Simulation summary

Cs2WOBrCl4 (I4mm) | DFT (r2SCAN) | energy of mixing from Cs2WOBr5 and Cs2WOCl5 in the I4mm structure: 4.551 meV/atom
Sc2InGaO6 (R-3) | DFT-PBEsol | shear modulus (Hill average): 66.94 GPa | Young's modulus (Hill average): 174.2 GPa | elastic constant C11: 286.9 GPa | elastic constant C12: 132.6 GPa | elastic constant C13: 77.89 GPa | elastic constant C33: 201.6 GPa
(0 1 0)-oriented BiIn3S6 surface (P21/m), film thickness 3.9 Å | PET-OMat-S+D3(BJ) (machine-learned potential) | surface energy: 0.42 J/m2
LaYAgAl (P4mm) | r²SCAN+SOC | energy of formation: -0.38 eV/atom
Y2ZnAl (Amm2), neutral Zn-on-Al antisite, 24-atom cell | DFT (LDA) | density of states within about 0.4 eV of the Fermi level: 1.072 states/eV per atom
TmAl3 (Pm-3m), (111) surface, 4.8 Å film | PET-OMat-S (machine-learned potential) | surface energy: 1.11 J/m2
LiH2OCl (Pmma), F substituting for O, 1 in 8 | SevenNet-l3i5 (machine-learned potential) (remark: doubtful: the cell's symmetry or starting geometry may have kept it from a lower structure) | substitution energy: 1.56 eV
MnIrPt2 (P4/mmm), neutral antisite Mn on the Ir sublattice, supercell size: 32 atoms | HSE12s | density of states within about 0.4 eV of the Fermi level: 0.520 states/eV per atom | spin polarisation near the Fermi level: 1.50 % | largest spin moment on one atom: 4.484 μB
NiRhAl4 (P4/mmm) | MACE-MPA-0 (machine-learned potential) | elastic Debye temperature: 402.0 K
(0 1 0)-oriented SrCa2Te3 surface (Immm), film thickness 16.1 Å | HSE03 | theoretical smallest direct gap: 2.331 eV
(0 1 0)-oriented NaAuSe2 surface (P21/c), film thickness 8.4 Å | hybrid DFT (HSE06) | theoretical smallest direct gap: 0.845 eV
Mg3Hf2 (R-3m) | PET-MAD-S 1.6 (machine-learned potential) | elastic constant C44: 16.98 GPa | Poisson's ratio (Hill average): 0.331 | longitudinal speed of sound in a polycrystal: 3.592 km/s | transverse speed of sound in a polycrystal: 1.805 km/s | elastic Debye temperature: 213.1 K
Zr5Rh4Cu (P4/mmm) | DFT (r2SCAN) | volume: 17.6 Å³/atom
HfSeHBr (R3m), free-standing 2D crystal, 2 layers thick | r²SCAN+D3(BJ) | hole mass (harmonic mean over directions): 0.549 m_e
TiRu2Pt2Al3 (P4mm), (110) surface, 10.9 Å film | hybrid DFT (HSE06) | theoretical band gap: 0.00 eV
MnB4, (010) film, about 11 Å thick, with Ga for the outermost B | HISS (remark: doubtful) | net moment: 0.19 μB/atom